Simulation summary

Compound & Symmetry & Case & Functional & Remark & Isotropic hyperfine parameter a for ²⁷Al [MHz] & ²⁷Al dipolar hyperfine coupling b (A∥ = a_iso + 2b) [MHz] \\
\hline
wurtzite AlN & P63mc & Hg on Al's site, charge 0, spin 1/2, about C3v symmetry, nucleus: Al with 4 N at 1.89 to 1.92 Å, 7.17 Å from the atom with the most spin & PBEsol on HSE06 geometries & the isotropic part lacks core polarization & 5.18 & 1.18 \\
theta-Al2O3 & C2/m & defect pair of a F-on-O substitution and a F-on-O substitution, charge -1, spin 1/2, on the O site with 3 Al at a mean 1.83 Å and the O site with 3 Al at a mean 1.79 Å, about C1 symmetry, nucleus: Al with 3 O at 1.79 to 1.85 Å and 1 Al at 2.46 Å, 2.46 Å from the atom with the most spin & r2SCAN on HSE06 geometries & the isotropic part lacks core polarization & 249 & 20.9 \\